Calculated properties

rubidium auride (Pm-3m), -4.5% biaxial strain parallel to (001) by DFT (r2SCAN) => energy relative to the unstrained cell 11.91 meV/atom, mean in-plane stress, positive in tension -1.210 GPa
ordered In1.5Ga0.5O3 (R3), -0.8% biaxial strain parallel to (0001) by MACE-MPA-0 (machine-learned potential) => energy relative to the unstrained cell 1.571 meV/atom, mean in-plane stress, positive in tension -2.563 GPa